Compound, Space group, Theory, Remark, Energy of mixing from WO3 and MoO3 in the Pm-3m structure [meV/atom]
MoW2O9, P-3m1, r2SCAN, doubtful: the cell and its end members may not have kept one structure, 1.417